First-principles data

1. amorphous Al<sub>2</sub>O<sub>3</sub> with 7.2 OH groups/nm², Al atom (in C2H6Al; bonded to 2 C, and to 2 O of the surface) of reacted AlMe3 (split into C2H6Al (on O) and CH3 (on Al)), 0.90 nm⁻² coverage: r²SCAN+rVV10 (remark: one small patch, and a learned potential made the glass; the surface is metastable, as it has a lower form; other products may be lower) shortest bond length Al-C 1.96 Å, longest bond length Al-C 1.97 Å, shortest bond length Al-O (to the surface) 1.89 Å, longest bond length Al-O (to the surface) 1.94 Å, height above the adsorbate-free surface's top heavy atom 0.0 Å